Calculated properties

Task: estimate the DFT (PBEsol) result for MgZnGa2Al2O8 (Imm2, orthorhombic) (biaxial ε∥ = -0.5%, (001) plane).
Answer: average volume per atom 10 Å³/atom

Q: What does PBEsol+D3(BJ) give for Kr (Im-3m, cubic)?
A: The effective mass of electrons is 0.47 m₀.
Experiment gives Kr (solid, Fm-3m) an electron mass of 0.5 m_e (from Wannier series of methyl iodide impurity, impurity absorption spectra).